Calculated properties

compound  space group  method  V/N [Å3/atom]
Ba₂Y₂Bi₃  R3̄m  r²SCAN+rVV10  40.7
Th2Co3  Cmce  r2SCAN meta-GGA  18.7